Computed values

Calculations on an In atom (neighbours O at 1.98, 2.03, 2.09 and 2.21 Å; nearest metal Zn at 2.91 Å; 2.33 Å from the defect) at an O vacancy (charge +1; the missing O was bonded to 2 In and 1 Ga; nearest metals Ga at 1.7 Å, In at 2.0 Å, In at 2.3 Å, Ga at 3.3 Å and Zn at 3.8 Å) in underdense amorphous InGaZnO4 of density 4.75 g/cm³ with LAK on r²SCAN geometries (remark: a learned potential made the glass; this form is never the stable one in HSE06) yield a net s spin on the atom (in its PAW sphere) of 0.001 electrons, a net p spin on the atom (in its PAW sphere) of -0.002 electrons and a net d spin on the atom (in its PAW sphere) of 0.003 electrons.